Simulation summary

Q: What does LDA give for C$_{4}$H$_{7}$BrClNS$_{2}$ (space group Cc)?
A: The calculated E$_{g}$ (direct) is 2.272 eV.

Q: What does TASK give for chalcopyrite cadmium silicon arsenide (+2% axial strain in the [001] direction)?
A: The calculated E$_{g}$ (direct) is 1.743 eV.
In the lab, unstrained CdSiAs2 (chalcopyrite, I-42d) shows a band gap of 1.6 eV (298 K).

Q: What does HSE06 give for oxide argyrodite Li$_{6}$PO$_{5}$Br (+1.5% (001) biaxial strain, out-of-plane dimension fixed)?
A: The calculated E$_{g}$ (direct) is 6.909 eV, the strain-induced change in total energy is 1.811 meV/atom and the mean in-plane stress σ$_{∥}$ (positive = tensile) is 2.139 GPa.

Task: estimate the LDA result for Ag1 N4 Na1 Ta2 (space group P1) (under an applied pressure of 4 GPa).
Answer: calculated E$_{g}$ (direct) 1.775 eV

Q: What does HSE06+D3(BJ) give for AsFBr2 (space group Cm, no. 8) (constrained to the AsFCl2 lattice) (remark: doubtful: it relaxed to a cell whose proportions differ from the given one's by over 8%)?
A: The calculated E$_{g}$ (direct) is 4.231 eV and the directional harmonic mean hole mass ⟨1/m$_{h}$*⟩⁻¹ is 1.224 m_e.

Q: What does HSE06 give for Ti4SeTe7 (space group P3m1) (remark: doubtful: the gap is so narrow that the bands may be crossed or inverted)?
A: The calculated E$_{g}$ (direct) is 1.058 eV.

Q: What does HSE06 give for Cu1 In1 O6 Sn2 (space group R3) (remark: doubtful)?
A: The calculated E$_{g}$ (direct) is 0.421 eV.

Q: What does HSE12 give for As2 Ba1 Ge1 O8 (space group C2/m)?
A: The calculated E$_{g}$ (direct) is 5.620 eV and the median photon energy hν for optical transitions is 12.90 eV.

Q: What does B3LYP give for Bi1 S3 Sc1 (space group R3c)?
A: The calculated E$_{g}$ (direct) is 2.875 eV.

Q: What does DD-r2SCANH give for C3H20N4Se10 (space group Fmm2)?
A: The calculated E$_{g}$ (direct) is 2.845 eV.

Q: What does RS-DDH give for Ag2 Cl6 Na1 Sc1 (space group R3) (under an applied pressure of 6 GPa)?
A: The calculated E$_{g}$ (direct) is 4.949 eV.

Task: estimate the PBEsol result for Ge9 Si2 Sn1 (space group P$\bar{4}$m2) (remark: doubtful: the gap is so narrow that the bands may be crossed or inverted).
Answer: calculated E$_{g}$ (direct) 0.039 eV